Calculated properties

Formula & Symmetry & Case & Method & Remark & Result \\
\hline
PtCuAl & F-43m & (110) surface, 10.2 Å film & vdW-DF3-opt1 & - & N(E) within ~0.2 eV of E_F 0.354 states/eV per atom \\
Sc-Ag-Ga compound Sc2AgGa2 & No. 12 & (010) face, thickness t = 6.3 Å & r2SCAN+SOC & - & N(E) within ~0.2 eV of E_F 0.909 states/eV per atom \\
Pd-Ag compound Pd3Ag4 & No. 71 & (100) face, thickness t = 5.6 Å & r²SCAN & doubtful & N(E) within ~0.2 eV of E_F 0.485 states/eV per atom \\
Ti-Au-Zn compound TiAuZn2 & No. 216 & (110) face, thickness t = 8.8 Å & PBEsol & - & N(E) within ~0.2 eV of E_F 0.626 states/eV per atom \\
Sr-Rh-Zn compound Sr2RhZn & No. 160 & (11-20) face, thickness t = 6.5 Å & r2SCAN+D3(BJ) & doubtful & N(E) within ~0.2 eV of E_F 0.569 states/eV per atom \\
Ni5AlSe2 (nickel aluminum selenide) & No. 139 & isolated sheet, 1 ML & r2SCAN+D3(BJ) & - & N(E) within ~0.2 eV of E_F 0.437 states/eV per atom \\
Ru-Al compound RuAl8 & - & thin film exposing the (100) face, approximately 13 Å thick, {110} in cubic notation & PBEsol & - & N(E) within ~0.2 eV of E_F 0.423 states/eV per atom \\
Ta11Nb & Cmmm & (010) surface, 20.9 Å film & r2SCAN+SOC & - & N(E) within ~0.2 eV of E_F 1.268 states/eV per atom \\
VTa2NbC4 & R3m & (11-20) surface, 4.6 Å film & PBEsol & - & N(E) within ~0.2 eV of E_F 0.637 states/eV per atom \\
MnRhTe (manganese rhodium telluride) & No. 216 & (110) face, thickness t = 4.3 Å & HSE06 & - & N(E) within ~0.2 eV of E_F 0.396 states/eV per atom; spin polarization near E_F 75.49 %; largest on-site spin moment 4.274 μ_B \\
La2Pd4P3 & I-4m2 & (100) surface, 8.3 Å film & PBEsol & - & N(E) within ~0.2 eV of E_F 0.512 states/eV per atom \\
CaAuAgIn & F-43m & (110) surface, 4.9 Å film & r2SCAN+rVV10 & - & N(E) within ~0.2 eV of E_F 0.515 states/eV per atom \\
SrTl3 & Pm-3m & (111) surface, 8.4 Å film & r2SCAN+SOC & - & N(E) within ~0.2 eV of E_F 0.585 states/eV per atom \\
Zr2TiPdTe8 (zirconium titanium palladium telluride) & No. 6 & isolated sheet, 1 ML & rVV10 & - & N(E) within ~0.2 eV of E_F 0.403 states/eV per atom \\
Mg-Pt-Sn compound MgPtSn & No. 189 & (10-10) face, thickness t = 4.3 Å & r2SCAN+D3(BJ) & doubtful & N(E) within ~0.2 eV of E_F 0.331 states/eV per atom \\
OsNaOCl4 & No. 12 & - & v2-sregTM & - & N(E) within ~0.2 eV of E_F 0.539 states/eV per atom \\
CuHfSiAs(100) surface & No. 129 & thickness t = 7.2 Å & HSE06 & - & N(E) within ~0.2 eV of E_F 0.324 states/eV per atom \\
Nb2S (niobium sulfide) & No. 129 & - & PBEsol & - & N(E) within ~0.2 eV of E_F 0.631 states/eV per atom \\
PdAgF4 & P21/c & (001) surface, 5.6 Å film & PBEsol & doubtful: a missing or small moment may come from starting with too little spin, or none & N(E) within ~0.2 eV of E_F 1.082 states/eV per atom \\
Rh2YB2C & - & thin film exposing the (100) face, ≈8-Å-thick layer & PBEsol & - & N(E) within ~0.2 eV of E_F 0.357 states/eV per atom \\
Ca-Y-Rh compound CaYRh2 & No. 123 & (110) face, thickness t = 7.1 Å & r²SCAN & - & N(E) within ~0.2 eV of E_F 0.687 states/eV per atom \\
Au-Cu-Sn compound AuCu5Sn6 & No. 162 & (11-20) face, thickness t = 3.6 Å & BLYP & doubtful & N(E) within ~0.2 eV of E_F 0.463 states/eV per atom \\
Sb4Se3Te3(100) surface & No. 71 & thickness t = 8.5 Å & LDA & doubtful & N(E) within ~0.2 eV of E_F 0.379 states/eV per atom \\
Ru-Cu-Al compound RuCuAl2 & No. 225 & (110) face, thickness t = 10.5 Å & r²SCAN & - & N(E) within ~0.2 eV of E_F 0.398 states/eV per atom \\